Relaxed structures from a DFT study of a regular Al-O bond near the interface of Al2O3 on As-terminated In0.5Ga0.5As(001)

They can include metastable forms and reference structures, such as a clean host or a free molecule. Learned potentials proposed many of the starting structures, and made any amorphous part.

A reaction's end (Al58As56Ga24H6In24O81), relaxed in r2SCAN:
249
Lattice="11.849 0 0 0 11.7451 0 -0.5169 -0.4714 31.2563" pbc="T T T"
As 7.935 2.064 0.18
As 4.161 4.75 0.234
As 0.894 0.719 0.252
H 5.268 5.787 0.344
As 8.137 7.804 0.26
As 10.723 4.954 0.454
As 0.756 6.61 0.529
As 9.639 9.76 0.613
As 3.469 9.38 0.667
In 0.002 2.815 1.542
In 5.821 8.785 1.546
Ga 2.675 11.52 1.606
Ga 8.554 0.064 1.728
In 5.774 2.998 1.666
Ga 2.683 5.79 1.932
Ga 9.048 6.03 1.883
In 11.74 8.711 1.888
As 4.153 1.371 3
As 10.122 1.46 3.088
As 7.444 4.481 3.099
As 4.249 7.265 3.198
As 7.295 10.239 3.199
As 1.466 4.172 3.293
As 1.448 10.209 3.331
As 10.191 7.382 3.521
In 5.717 0.004 4.628
Ga 8.753 2.911 4.567
In 11.644 -0.021 4.659
Ga 2.914 2.799 4.666
In 5.796 5.799 4.687
Ga 2.877 8.72 4.686
In -0.066 5.726 4.762
Ga 8.708 8.846 4.767
As 1.489 1.384 6.126
As 7.387 1.449 6.069
As 4.242 4.288 6.145
As 4.2 10.241 6.146
As 10.09 4.315 6.151
As 1.524 7.262 6.162
As 7.356 7.316 6.163
As 10.104 10.279 6.192
Ga 2.84 -0.059 7.618
Ga 8.749 0.016 7.589
In -0.093 2.88 7.594
In 5.847 2.879 7.63
Ga 2.883 5.79 7.585
Ga 8.754 5.849 7.592
In -0.103 8.761 7.591
In 5.801 8.801 7.647
As 4.224 1.423 9.082
As 10.14 1.431 9.06
As 1.506 4.367 9.056
As 7.412 4.391 9.09
As 4.215 7.268 9.06
As 10.129 7.31 9.063
As 1.486 10.226 9.083
As 7.426 10.288 9.078
In -0.106 -0.027 10.536
Ga 2.872 2.917 10.528
Ga 8.814 2.93 10.508
In -0.115 5.826 10.506
Ga 2.855 8.726 10.514
Ga 8.798 8.823 10.538
In 5.863 0.013 10.568
In 5.798 5.844 10.572
As 4.272 10.196 11.917
As 1.472 1.492 11.978
As 7.472 1.522 12.024
As 10.204 4.319 11.999
As 1.445 7.296 11.987
As 7.426 7.336 11.981
As 10.183 10.271 12.047
As 4.22 4.356 12.064
Ga 2.893 -0.046 13.263
Ga 8.821 5.831 13.352
Ga 8.886 0.106 13.481
Ga 2.758 5.807 13.459
In -0.076 8.778 13.53
In 5.883 8.834 13.489
In -0.073 2.908 13.588
In 5.901 2.962 13.566
As 4.226 1.338 14.764
As 4.092 7.38 14.793
As 1.559 10.384 14.824
As 10.085 7.253 14.887
As 7.541 10.382 14.873
As 7.507 4.546 14.974
As 1.479 4.377 15.112
As 10.252 1.456 15.168
In 5.761 -0.074 16.318
In 5.696 6.016 16.27
Ga 8.928 8.923 16.329
Ga 2.949 8.974 16.294
Ga 2.962 2.721 16.363
Ga 8.822 3.064 16.479
In -0.226 5.877 16.504
In 0.077 -0.113 16.629
As 4.807 3.908 17.406
As 0.881 8.071 17.509
As 6.751 8.079 17.527
H 8.45 0.47 17.742
As 7.355 1.526 17.729
As 2.216 0.818 17.898
As 10.791 9.591 17.947
As 4.857 9.718 17.868
As 10.121 4.55 18.271
H 1.232 7.806 18.959
Al 3.257 4.146 19.109
H 3.888 0.248 19.373
H 3.694 2.642 19.501
O 1.577 4.455 19.741
O 9.516 11.438 19.741
O 6.936 5.844 19.813
O -0.098 1.875 19.891
Al -0.071 3.671 19.897
Al 6.958 7.745 19.93
Al 8.7 5.655 19.989
O 4.469 0.344 20.177
Al 1.408 0.948 20.243
Al 7.344 1.728 20.179
O 6.939 9.489 20.261
Al 10.302 1.029 20.424
O 3.914 5.153 20.447
O 8.79 7.428 20.436
O 9.03 2.293 20.492
Al 8.259 10.606 20.521
Al 5.566 10.664 20.486
O 5.969 2.699 20.748
O 6.989 0.091 20.827
Al 4.244 2.006 20.864
Al 5.531 5.675 20.859
Al 2.223 5.662 21.063
O 5.471 7.44 21.106
O 0.764 11.359 21.143
O 2.445 1.91 21.362
O 2.621 7.398 21.374
O 11.175 3.658 21.632
O 8.781 4.86 21.594
O 0.476 6.078 21.668
Al 9.72 8.178 21.785
O 11.457 8.616 21.849
O 9.092 9.864 21.915
O 4.646 10.005 21.934
Al 9.313 3.212 22.044
Al 4.105 8.231 21.991
O 10.397 0.82 22.249
Al 0.503 10.155 22.315
O 6.255 5.033 22.387
Al 1.048 7.632 22.359
Al 6.139 3.229 22.497
O 2.249 4.675 22.527
O 7.752 2.424 22.643
O 4.404 2.644 22.59
Al 2.636 3.002 22.824
Al 0.385 4.645 22.766
Al 7.908 5.719 22.904
O 1.867 9.283 22.96
Al 9.714 11.06 23.036
O 9.04 7.108 23.055
Al 11.362 1.909 23.307
O 0.951 2.906 23.475
Al 4.738 10.909 23.555
O 4.034 7.656 23.703
O 11.243 10.551 23.726
O 5.846 0.673 23.768
O 10.02 2.933 23.772
O 8.413 -0.117 24.026
O 3.473 0.465 24.116
Al 7.437 1.393 24.052
O 1.18 7.259 24.101
O 8.297 4.727 24.35
O 11.43 5.118 24.35
O 6.059 9.893 24.317
O 6.107 3.109 24.368
Al 4.603 1.877 24.47
O 6.929 6.7 24.484
Al 2.498 8.522 24.54
O 0.191 1.106 24.72
O 3.11 3.107 24.7
Al 5.206 7.044 24.849
Al 8.648 7.454 24.787
O 8.9 9.136 24.813
O 3.696 9.906 24.806
Al 7.655 10.268 24.938
Al 9.927 4.304 24.969
Al 6.615 4.709 25.083
Al 1.452 2.279 25.305
O 4.915 5.345 25.282
Al 0.692 6.116 25.341
Al -0.18 11.274 25.284
Al 2.95 -0.384 25.667
O 7.861 1.594 25.814
Al 3.458 4.48 25.838
O 1.294 10.571 25.871
O 2.297 5.73 25.982
O 9.555 6.629 26.007
Al 5.245 9.762 25.96
O 4.887 1.898 26.286
O 5.212 8.011 26.333
O 2.217 8.311 26.316
O 10.374 0.074 26.417
O 2.387 1.157 26.366
O 0.795 3.432 26.382
O 9.789 3.409 26.494
Al 9.464 1.629 26.624
O 6.982 10.186 26.571
Al 6.509 2.345 26.703
O 6.774 4.113 26.733
O 0.215 6.699 26.946
O 4.336 10.998 26.874
O 11.075 9.183 27.205
Al 10.457 7.48 27.283
Al 1.082 9.428 27.317
O 3.412 3.743 27.487
Al 2.061 6.869 27.499
Al 3.447 1.924 27.578
Al 10.606 10.781 27.907
Al 1.018 3.529 28.085
Al 5.118 7.542 28.068
O 3.763 6.426 28.246
O 8.447 8.351 28.236
Al 7.666 9.912 28.181
Al 9.626 3.645 28.329
O 9.335 1.856 28.396
O 6.858 1.954 28.362
Al 6.697 4.809 28.35
O 0.435 11.024 28.363
O 6.529 6.547 28.471
O 9.007 11.041 28.598
Al 4.716 11.112 28.639
O 1.823 2.031 28.707
O 1.605 5.195 28.746
O 1.722 8.362 28.665
O 11.274 4.011 28.781
O 8.396 4.848 28.81
O 4.645 9.077 28.812
O 4.435 1.231 28.917
O 10.292 6.685 28.892
Al 3.549 4.798 28.988
O 6.53 11.061 28.996
Al 7.94 0.715 29.145
Al 8.404 6.797 29.118
O 5.372 4.013 29.192
O 2.933 10.96 29.192
Al 1.505 0.353 29.36
Al -0.162 5.647 29.429
Al 2.994 9.207 29.593
Al 5.658 2.275 29.654
H 9.545 9.478 30.436

A reaction's end (Al58As56Ga24H6In24O81), relaxed in r2SCAN:
249
Lattice="11.849 0 0 0 11.7451 0 -0.5169 -0.4714 31.2563" pbc="T T T"
As 0.915 0.732 0.233
As 7.95 2.068 0.242
As 4.144 4.722 0.226
As 8.119 7.748 0.265
As 10.67 4.872 0.419
H 5.256 5.745 0.397
As 0.694 6.536 0.515
As 3.466 9.361 0.649
As 9.607 9.708 0.638
In 11.816 2.775 1.559
In 5.798 8.736 1.557
Ga 2.653 11.484 1.606
Ga 8.534 0.018 1.748
In 5.735 2.954 1.694
Ga 2.638 5.74 1.92
Ga 9.015 5.963 1.872
In 11.7 8.64 1.897
As 4.114 1.322 3.009
As 10.096 1.408 3.103
As 7.402 4.437 3.111
As 4.201 7.215 3.189
As 7.262 10.193 3.205
As 1.429 4.132 3.296
As 1.408 10.158 3.312
As 10.147 7.31 3.521
In 5.671 -0.054 4.637
Ga 8.708 2.855 4.572
Ga 2.864 2.748 4.673
In 5.736 5.744 4.692
Ga 2.826 8.667 4.678
In 11.602 11.654 4.667
In 11.737 5.667 4.775
Ga 8.665 8.782 4.766
As 1.437 1.325 6.121
As 7.339 1.392 6.069
As 4.144 10.183 6.139
As 4.184 4.232 6.153
As 10.037 4.255 6.152
As 1.471 7.213 6.16
As 7.3 7.26 6.157
As 10.052 10.215 6.194
Ga 8.688 -0.051 7.592
In 5.785 2.808 7.632
In 11.694 2.809 7.592
Ga 2.815 5.734 7.591
Ga 8.69 5.786 7.588
In 5.736 8.737 7.642
In 11.685 8.693 7.6
Ga 2.779 11.622 7.614
As 4.157 1.349 9.077
As 10.078 1.365 9.057
As 1.429 4.304 9.052
As 7.345 4.33 9.079
As 4.148 7.21 9.057
As 10.057 7.243 9.06
As 1.425 10.163 9.08
As 7.35 10.226 9.072
In -0.17 -0.096 10.534
Ga 2.801 2.849 10.515
Ga 8.739 2.861 10.496
In 11.64 5.745 10.513
Ga 2.783 8.659 10.519
Ga 8.713 8.752 10.531
In 5.769 -0.078 10.577
In 5.722 5.774 10.563
As 4.188 10.11 11.949
As 1.411 1.425 11.967
As 7.376 1.458 11.992
As 4.144 4.286 12.046
As 10.092 4.253 12.011
As 1.374 7.21 11.969
As 7.332 7.269 11.977
As 10.1 10.2 12.019
Ga 2.813 -0.109 13.288
Ga 8.781 0.033 13.433
Ga 8.684 5.754 13.374
In 5.816 2.891 13.549
Ga 2.685 5.728 13.453
In -0.169 8.686 13.486
In 5.772 8.709 13.529
In -0.144 2.844 13.557
As 4.169 1.285 14.777
As 1.428 10.302 14.784
As 7.464 10.293 14.833
As 3.998 7.244 14.858
As 9.996 7.167 14.857
As 7.34 4.491 15.024
As 10.124 1.409 15.081
As 1.403 4.298 15.096
In 5.716 -0.164 16.304
Ga 8.811 8.811 16.293
Ga 2.865 8.954 16.269
Ga 2.812 2.599 16.373
Ga 8.736 3.012 16.436
In -0.14 -0.186 16.542
In 11.562 5.825 16.473
In 5.524 5.876 16.455
As 0.781 8.026 17.481
As 6.618 8.038 17.512
As 4.557 3.756 17.628
H 8.516 0.412 17.708
As 2.042 0.631 17.691
As 7.39 1.426 17.715
As 10.658 9.504 17.898
As 4.722 9.688 17.855
As 10.032 4.528 18.234
H 4.766 1.557 18.454
H 4.538 0.879 18.698
H 1.098 7.743 18.937
Al 3.035 3.936 19.396
O 9.599 -0.258 19.738
O 1.422 4.637 19.76
O 6.899 5.853 19.793
Al -0.151 3.732 19.862
Al 6.927 7.796 19.905
Al 1.562 1.031 20.017
O -0.013 1.948 19.953
Al 8.657 5.682 19.963
Al 7.439 1.727 20.164
O 6.947 9.553 20.235
O 2.792 2.426 20.445
O 8.785 7.455 20.392
Al 10.395 1.039 20.492
O 9.11 2.317 20.516
Al 8.327 10.639 20.496
O 3.824 5.111 20.574
O 4.402 0.201 20.733
O 6.019 2.703 20.724
Al 5.616 10.73 20.694
Al 5.487 5.681 20.837
O 7.1 0.133 20.879
Al 4.43 1.861 20.884
Al 2.135 5.8 21.039
O 5.459 7.44 21.067
O 1.11 -0.136 21.235
O 2.64 7.474 21.416
O 11.15 3.835 21.596
O 8.748 4.938 21.601
O 0.377 6.372 21.586
Al 9.845 8.224 21.655
O -0.305 8.871 21.825
O 9.134 9.856 21.868
Al 9.325 3.297 22.015
Al 4.167 8.217 22.031
O 4.798 9.883 22.088
O 10.491 0.744 22.278
Al 0.655 10.386 22.341
O 6.24 5.085 22.382
Al 1.082 7.835 22.376
O 4.338 2.673 22.539
Al 6.148 3.292 22.465
O 1.968 4.77 22.534
O 7.777 2.536 22.642
Al 0.159 4.988 22.63
Al 2.71 3.27 22.939
Al 7.913 5.872 22.914
O 9.277 7.141 22.984
O 1.927 9.381 23.026
Al 9.734 10.843 23.2
Al 11.408 1.84 23.342
O 1.246 2.412 23.364
Al 4.782 10.944 23.57
O 5.88 0.74 23.716
O 10.089 2.989 23.681
O 4.085 7.652 23.744
O 11.408 10.71 23.796
O 8.47 0.003 24.005
Al 7.467 1.456 24.007
O 3.534 0.484 24.147
O 1.22 7.286 24.082
O 7.077 7.039 24.217
O 6.093 3.129 24.317
O 11.434 5.155 24.325
O 8.297 4.833 24.386
O 6.138 10.021 24.397
Al 4.636 1.902 24.466
O 9.057 9.415 24.527
Al 8.8 7.694 24.619
Al 2.573 8.545 24.561
O 3.222 3.287 24.702
Al 5.392 7.156 24.805
Al 9.944 4.283 24.908
O 3.765 9.93 24.858
O -0.069 1.361 25.026
Al 7.729 10.432 24.978
Al 6.674 4.592 25.121
Al 1.482 2.334 25.276
O 5.117 5.455 25.303
Al 0.8 6.086 25.319
Al -0.153 -0.338 25.39
Al 3.016 -0.341 25.688
O 7.892 1.634 25.803
Al 3.608 4.607 25.87
O 1.341 10.701 25.931
O 2.448 5.859 25.953
O 9.559 6.933 25.955
Al 5.326 9.827 26.001
O 2.449 1.254 26.316
O 4.939 1.931 26.284
O 0.943 3.627 26.288
O 5.338 8.068 26.33
O 2.226 8.398 26.323
O 10.297 -0.013 26.479
O 9.846 3.431 26.45
Al 9.53 1.632 26.591
O 7.123 10.231 26.614
Al 6.558 2.288 26.777
O 6.819 4.052 26.766
O 0.28 6.685 26.906
O 4.413 11.075 26.894
Al 10.566 7.515 27.252
O 11.137 9.212 27.268
Al 1.129 9.515 27.343
O 3.508 3.821 27.488
Al 2.125 6.944 27.489
Al 3.494 1.999 27.565
Al 1.088 3.622 28.018
Al 10.619 10.785 27.995
Al 5.201 7.585 28.06
O 3.828 6.486 28.246
Al 9.684 3.671 28.3
Al 7.694 9.978 28.276
O 9.381 1.892 28.364
O 6.9 1.975 28.438
Al 6.753 4.811 28.361
O 6.584 6.547 28.44
O 8.415 8.422 28.367
O 0.459 11.094 28.377
O 1.851 2.099 28.646
O 11.336 4.064 28.715
O 1.666 5.265 28.721
O 1.764 8.41 28.667
O 9.05 11.076 28.739
Al 4.749 11.178 28.662
O 8.46 4.873 28.774
O 10.334 6.72 28.845
O 4.693 9.12 28.797
O 4.455 1.299 28.922
Al 3.611 4.863 29.005
O 6.545 11.127 29.033
Al 8.438 6.825 29.112
Al 8.005 0.768 29.219
O 5.426 4.058 29.232
O 2.966 11.005 29.185
Al 1.542 0.422 29.359
Al -0.108 5.694 29.387
Al 3.047 9.244 29.592
Al 5.676 2.317 29.714
H 9.527 9.425 30.468

A reaction's end (Al58As56Ga24H6In24O81), relaxed in r2SCAN:
249
Lattice="11.849 0 0 0 11.7451 0 -0.5169 -0.4714 31.2563" pbc="T T T"
As 7.965 2.065 0.175
As 4.194 4.777 0.247
As 0.931 0.741 0.251
H 5.303 5.813 0.327
As 8.15 7.782 0.266
As 10.837 5.039 0.463
As 0.86 6.714 0.546
As 9.658 9.737 0.625
As 3.521 9.416 0.654
In 0.061 2.849 1.528
In 5.862 8.801 1.548
Ga 2.723 11.55 1.597
Ga 8.591 0.078 1.708
In 5.81 3.036 1.667
Ga 9.085 6.059 1.876
In 11.759 8.748 1.937
Ga 2.741 5.832 1.951
As 4.196 1.397 2.997
As 10.165 1.488 3.065
As 7.495 4.5 3.095
As 4.297 7.302 3.213
As 7.335 10.263 3.193
As 1.511 4.205 3.291
As 1.495 10.249 3.333
As 10.22 7.386 3.539
In 5.753 0.025 4.625
Ga 8.795 2.925 4.561
In 11.682 0.017 4.653
Ga 2.951 2.825 4.663
In 5.845 5.824 4.685
Ga 2.912 8.753 4.691
In -0.027 5.738 4.773
Ga 8.74 8.87 4.767
As 1.522 1.416 6.124
As 7.421 1.472 6.064
As 4.278 4.317 6.139
As 4.234 10.27 6.148
As 10.12 4.33 6.152
As 1.556 7.29 6.159
As 7.39 7.343 6.165
As 10.14 10.309 6.181
Ga 2.867 -0.032 7.615
Ga 8.778 0.037 7.584
In -0.066 2.899 7.597
In 5.876 2.902 7.624
Ga 2.913 5.816 7.582
Ga 8.782 5.87 7.59
In -0.077 8.786 7.586
In 5.827 8.823 7.647
As 1.53 4.394 9.05
As 4.247 1.45 9.076
As 10.164 1.453 9.059
As 7.435 4.415 9.085
As 4.237 7.295 9.059
As 10.153 7.335 9.056
As 1.509 10.253 9.078
As 7.45 10.313 9.072
In -0.087 -0.008 10.535
Ga 2.889 2.94 10.522
Ga 8.833 2.952 10.504
In -0.099 5.846 10.499
Ga 2.873 8.752 10.512
Ga 8.817 8.843 10.532
In 5.88 0.034 10.56
In 5.816 5.864 10.569
As 4.284 10.227 11.916
As 1.486 1.518 11.974
As 7.485 1.544 12.012
As 10.218 4.343 11.996
As 1.458 7.319 11.976
As 7.44 7.359 11.974
As 10.196 10.291 12.041
As 4.231 4.378 12.055
Ga 2.901 -0.017 13.268
Ga 8.826 5.849 13.349
Ga 2.764 5.827 13.447
Ga 8.893 0.126 13.47
In -0.067 8.793 13.521
In 5.894 8.857 13.482
In -0.066 2.927 13.585
In 5.908 2.979 13.553
As 4.235 1.369 14.769
As 4.094 7.404 14.773
As 1.558 10.403 14.816
As 10.089 7.275 14.88
As 7.547 10.407 14.866
As 7.504 4.56 14.964
As 1.484 4.402 15.106
As 10.246 1.476 15.154
In 5.693 6.038 16.248
In 5.768 -0.052 16.319
Ga 8.934 8.947 16.322
Ga 2.949 8.99 16.28
Ga 2.972 2.759 16.365
Ga 8.808 3.073 16.473
In -0.231 5.892 16.498
In 0.063 -0.094 16.612
As 4.798 3.966 17.438
As 0.883 8.084 17.5
As 6.75 8.1 17.5
As 7.352 1.538 17.74
H 8.45 0.486 17.753
As 2.189 0.853 17.869
As 10.794 9.608 17.946
As 4.853 9.729 17.85
As 10.093 4.545 18.241
H 1.239 7.817 18.949
Al 3.221 4.14 19.126
H 3.877 0.23 19.362
H 3.689 2.63 19.449
O 1.537 4.452 19.73
O 9.499 11.435 19.741
Al -0.105 3.636 19.846
O 6.889 5.843 19.784
O -0.143 1.851 19.928
Al 6.932 7.751 19.894
Al 8.65 5.644 19.961
O 4.46 0.334 20.161
Al 1.368 0.928 20.201
Al 7.33 1.723 20.199
O 6.928 9.49 20.254
O 8.775 7.416 20.381
Al 10.29 0.972 20.527
O 9.025 2.27 20.495
O 3.858 5.078 20.546
Al 8.253 10.609 20.539
Al 5.561 10.665 20.49
O 5.931 2.697 20.729
O 6.973 0.088 20.841
Al 4.211 2.004 20.832
Al 5.491 5.669 20.846
Al 2.163 5.603 21.105
O 5.441 7.438 21.058
O 0.758 11.331 21.101
O 2.427 1.875 21.281
O 2.634 7.339 21.42
O 11.106 3.751 21.549
O 8.704 4.902 21.591
O 0.423 6.203 21.576
Al 9.77 8.157 21.685
O 11.47 8.688 21.89
O 9.097 9.806 21.876
O 4.645 9.992 21.94
Al 9.266 3.256 21.983
Al 4.114 8.217 21.985
O 10.328 0.725 22.333
O 6.204 5.057 22.387
Al 1.067 7.69 22.351
Al 0.521 10.22 22.358
Al 6.075 3.252 22.46
O 1.907 4.477 22.518
O 7.705 2.474 22.604
O 4.325 2.652 22.567
Al 0.135 4.835 22.626
Al 2.505 2.84 22.811
Al 7.85 5.825 22.912
O 9.207 7.079 22.995
O 1.87 9.287 22.982
Al 9.646 10.789 23.222
Al 11.165 1.761 23.507
O 1.017 2.199 23.599
Al 4.73 10.903 23.556
O 5.809 0.677 23.705
O 9.978 3.038 23.665
O 4.068 7.653 23.698
O 11.335 10.692 23.801
O 8.355 -0.078 23.985
Al 7.397 1.413 23.991
O 3.455 0.444 24.11
O 1.227 7.182 24.062
O 7.019 7.014 24.223
O 6.066 3.059 24.325
O 11.409 5.098 24.308
Al 4.569 1.866 24.44
O 8.214 4.817 24.382
O 6.059 9.938 24.363
Al 2.525 8.477 24.534
O 8.991 9.347 24.533
Al 8.74 7.624 24.636
O 3.099 3.153 24.696
Al 5.332 7.094 24.778
O 3.684 9.89 24.815
Al 9.868 4.333 24.915
Al 7.648 10.357 24.978
Al 6.612 4.538 25.115
O 5.048 5.385 25.247
O 11.295 1.348 25.261
Al 0.783 5.995 25.304
Al 1.437 2.336 25.356
Al -0.307 11.311 25.447
O 7.911 1.605 25.747
Al 2.93 11.352 25.654
Al 3.55 4.508 25.816
O 2.424 5.788 25.949
O 9.543 6.817 25.932
O 1.241 10.662 25.912
Al 5.243 9.753 25.981
O 2.358 1.179 26.329
O 4.905 1.856 26.262
O 0.852 3.594 26.347
O 5.249 7.991 26.311
O 2.167 8.352 26.299
Al 9.653 1.55 26.434
O 9.778 3.446 26.419
O 10.109 -0.286 26.494
O 7.026 10.146 26.603
Al 6.553 2.225 26.716
O 6.758 4.003 26.756
O 0.264 6.596 26.884
O 4.328 11.009 26.86
Al 10.557 7.386 27.247
O 11.106 9.081 27.303
Al 1.076 9.455 27.34
Al 3.458 1.937 27.548
O 3.473 3.753 27.457
Al 2.073 6.887 27.476
Al 5.14 7.507 28.046
Al 10.528 10.637 28.021
Al 1.003 3.553 28.076
O 9.396 1.787 28.242
Al 9.615 3.586 28.22
O 3.759 6.421 28.248
O 8.339 8.353 28.347
Al 7.613 9.912 28.276
O 6.891 1.913 28.382
Al 6.697 4.73 28.363
O 0.37 11.024 28.374
O 6.524 6.469 28.45
O 1.807 2.033 28.646
Al 4.693 11.12 28.627
O 1.734 8.353 28.655
O 11.244 3.96 28.751
O 8.403 4.777 28.792
O 1.604 5.143 28.787
O 10.277 6.626 28.846
O 4.647 9.054 28.768
O 8.986 10.97 28.8
O 4.418 1.23 28.898
Al 3.533 4.789 28.988
O 6.475 11.077 29.006
Al 8.027 0.732 29.141
Al 8.384 6.759 29.101
O 2.9 10.943 29.139
O 5.374 3.961 29.219
Al 1.481 0.355 29.332
Al -0.245 5.557 29.521
Al 3.01 9.19 29.573
Al 5.668 2.226 29.66
H 9.613 9.401 30.461

A reaction's end (Al58As56Ga24H6In24O81), relaxed in HSE06:
249
Lattice="11.849 0 0 0 11.7451 0 -0.5169 -0.4714 31.2563" pbc="T T T"
As 0.914 0.73 0.234
As 7.956 2.071 0.242
As 4.161 4.728 0.223
As 8.12 7.751 0.278
As 10.672 4.864 0.413
H 5.266 5.757 0.397
As 0.682 6.526 0.509
As 9.602 9.699 0.649
As 3.456 9.344 0.653
In 11.818 2.773 1.558
In 5.795 8.74 1.555
Ga 2.658 11.482 1.602
Ga 8.533 0.015 1.749
In 5.73 2.951 1.688
Ga 2.639 5.742 1.907
Ga 9.015 5.953 1.869
In 11.7 8.633 1.889
As 4.119 1.32 3.008
As 10.1 1.406 3.1
As 7.396 4.428 3.106
As 4.205 7.214 3.181
As 7.256 10.191 3.202
As 1.425 4.136 3.288
As 1.403 10.153 3.303
As 10.153 7.305 3.514
In 5.671 -0.057 4.637
Ga 8.708 2.851 4.572
Ga 2.861 2.748 4.669
In 5.735 5.742 4.684
Ga 2.823 8.664 4.673
In 11.603 11.648 4.66
In 11.737 5.666 4.772
Ga 8.664 8.777 4.761
As 1.43 1.323 6.117
As 7.334 1.389 6.069
As 4.187 4.233 6.148
As 4.144 10.181 6.136
As 10.042 4.255 6.15
As 1.465 7.211 6.158
As 7.295 7.256 6.152
As 10.056 10.212 6.189
Ga 8.687 -0.054 7.591
In 5.783 2.809 7.629
In 11.693 2.808 7.59
Ga 2.814 5.733 7.591
Ga 8.69 5.785 7.588
In 5.735 8.734 7.637
In 11.683 8.693 7.599
Ga 2.777 11.622 7.614
As 4.16 1.35 9.078
As 10.082 1.364 9.057
As 1.423 4.303 9.052
As 7.339 4.328 9.079
As 4.151 7.211 9.056
As 10.061 7.243 9.062
As 1.418 10.162 9.081
As 7.345 10.221 9.071
In -0.172 -0.096 10.536
Ga 2.8 2.851 10.518
Ga 8.738 2.859 10.499
In 11.641 5.746 10.515
Ga 2.782 8.66 10.521
Ga 8.713 8.751 10.534
In 5.77 -0.079 10.575
In 5.721 5.774 10.563
As 1.404 1.427 11.97
As 7.371 1.455 11.996
As 4.147 4.288 12.049
As 10.095 4.255 12.013
As 1.371 7.21 11.974
As 7.325 7.269 11.979
As 4.193 10.112 11.95
As 10.102 10.201 12.023
Ga 2.815 -0.105 13.288
Ga 8.78 0.032 13.44
Ga 8.679 5.752 13.377
Ga 2.686 5.729 13.461
In -0.169 8.687 13.489
In 5.769 8.709 13.53
In -0.147 2.846 13.561
In 5.815 2.89 13.55
As 4.169 1.291 14.783
As 1.429 10.302 14.785
As 7.451 10.292 14.839
As 4.002 7.25 14.867
As 9.997 7.169 14.858
As 7.332 4.49 15.03
As 10.128 1.412 15.088
As 1.396 4.3 15.103
In 5.71 -0.158 16.307
Ga 8.809 8.814 16.29
Ga 2.864 8.96 16.277
Ga 2.809 2.602 16.383
Ga 8.736 3.015 16.446
In -0.127 -0.179 16.535
In 11.559 5.831 16.475
In 5.519 5.877 16.462
As 0.765 8.039 17.471
As 6.608 8.043 17.514
As 4.568 3.749 17.635
H 8.511 0.407 17.708
As 2.059 0.617 17.696
As 7.386 1.423 17.719
As 10.66 9.519 17.88
As 4.73 9.691 17.856
As 10.04 4.527 18.24
H 4.773 1.562 18.482
H 4.53 0.885 18.722
H 1.079 7.754 18.926
Al 3.043 3.925 19.41
O 9.594 -0.253 19.744
O 1.432 4.627 19.771
O 6.904 5.858 19.804
Al -0.141 3.723 19.873
Al 6.927 7.795 19.91
Al 1.562 1.017 20.025
O -0.011 1.939 19.956
Al 8.661 5.685 19.973
Al 7.445 1.719 20.17
O 6.949 9.551 20.243
O 8.789 7.456 20.397
Al 10.396 1.036 20.501
O 9.113 2.315 20.523
O 2.797 2.416 20.464
Al 8.328 10.639 20.5
O 3.832 5.107 20.581
O 4.406 0.191 20.743
O 6.025 2.692 20.732
Al 5.62 10.725 20.704
Al 5.493 5.68 20.845
O 7.099 0.127 20.881
Al 4.439 1.85 20.887
Al 2.144 5.79 21.051
O 5.46 7.436 21.077
O 1.096 -0.152 21.236
O 2.644 7.467 21.424
O 11.16 3.825 21.605
O 8.757 4.934 21.607
O 0.392 6.355 21.597
Al 9.834 8.225 21.667
O -0.311 8.852 21.836
O 9.139 9.861 21.871
Al 9.331 3.292 22.02
Al 4.167 8.213 22.039
O 4.799 9.879 22.097
O 10.493 0.743 22.285
Al 0.641 10.372 22.343
O 6.249 5.075 22.386
Al 1.085 7.822 22.381
O 4.349 2.663 22.544
Al 6.155 3.282 22.47
O 1.982 4.76 22.541
O 7.783 2.53 22.649
Al 0.176 4.972 22.64
Al 2.72 3.258 22.933
Al 7.917 5.857 22.921
O 9.254 7.144 22.988
O 1.918 9.373 23.026
Al 9.728 10.84 23.212
Al 11.418 1.839 23.338
O 1.252 2.414 23.361
Al 4.781 10.941 23.578
O 5.884 0.736 23.73
O 10.099 2.984 23.682
O 4.085 7.653 23.75
O 11.4 10.703 23.803
O 8.466 0 24.018
Al 7.468 1.457 24.018
O 1.224 7.278 24.086
O 3.543 0.48 24.154
O 7.069 7.008 24.244
O 6.102 3.127 24.323
O 11.442 5.149 24.333
O 8.308 4.826 24.391
O 6.128 10.016 24.406
Al 4.641 1.898 24.473
O 9.036 9.41 24.523
Al 8.787 7.689 24.626
Al 2.568 8.543 24.561
O 3.226 3.28 24.699
Al 5.381 7.147 24.815
Al 9.953 4.27 24.909
O 3.758 9.928 24.863
O -0.047 1.355 25.012
Al 7.716 10.429 24.98
Al 6.673 4.604 25.114
Al 1.495 2.33 25.271
O 5.105 5.446 25.302
Al 0.801 6.09 25.327
Al -0.145 -0.334 25.391
Al 3.019 -0.342 25.692
O 7.893 1.637 25.81
Al 3.598 4.599 25.872
O 1.343 10.703 25.937
O 2.445 5.858 25.962
O 9.564 6.953 25.959
Al 5.32 9.82 26.007
O 2.457 1.252 26.316
O 4.941 1.938 26.287
O 0.959 3.619 26.288
O 5.33 8.062 26.336
O 2.213 8.396 26.318
O 10.315 0.006 26.487
O 9.851 3.426 26.454
Al 9.523 1.636 26.605
O 7.117 10.221 26.615
Al 6.558 2.304 26.772
O 6.819 4.066 26.762
O 0.281 6.686 26.916
O 4.413 11.071 26.895
Al 10.567 7.522 27.257
O 11.137 9.219 27.274
Al 1.127 9.516 27.345
O 3.504 3.819 27.491
Al 2.128 6.949 27.489
Al 3.495 1.998 27.566
Al 1.099 3.62 28.016
Al 10.627 10.794 27.996
Al 5.199 7.584 28.068
Al 9.686 3.676 28.307
O 3.826 6.488 28.252
Al 7.695 9.982 28.274
O 9.377 1.9 28.372
O 6.902 1.982 28.43
Al 6.754 4.816 28.361
O 8.41 8.428 28.383
O 0.466 11.089 28.384
O 6.582 6.549 28.45
O 1.856 2.094 28.645
O 11.343 4.066 28.706
O 1.67 5.259 28.725
O 1.776 8.417 28.662
O 9.052 11.083 28.728
Al 4.753 11.181 28.66
O 8.46 4.878 28.771
O 10.332 6.721 28.844
O 4.699 9.12 28.801
O 4.46 1.3 28.919
Al 3.609 4.863 29.003
O 6.549 11.132 29.029
Al 8.437 6.83 29.118
Al 8 0.771 29.214
O 5.43 4.059 29.228
O 2.978 11.008 29.196
Al 1.549 0.42 29.363
Al -0.106 5.694 29.374
Al 3.053 9.247 29.595
Al 5.679 2.319 29.705
H 9.502 9.431 30.476
